Task: estimate the r2SCAN meta-GGA result for a disordered solid solution of Mn0.25Sc0.75B2 (space group P6/mmm, no. 191).
Answer: average sphere-integrated spin moment magnitude per Mn atom 3.29 Bohr magnetons